{"formula": "Ge2SeS", "sg": "Pmc21", "case": "As substituting for Se", "xc": "a hydrogen-like model (on r2SCAN+rVV10's band mass)", "remark": "a hydrogen-like estimate", "acceptor transition level relative to the valence band maximum [eV]": 0.05, "deepest defect transition level, from the nearer of the VBM and CBM [eV]": 0.05}
{"formula": "Li2CuAl", "sg": "F-43m", "xc": "r²SCAN", "cell volume per atom [A^3/atom]": 13.6}